At the N12 level, CaLaRh2Sn4 (P-1, no. 2) shows a density of states within about 0.4 eV of the Fermi energy of 0.461 states/eV per atom.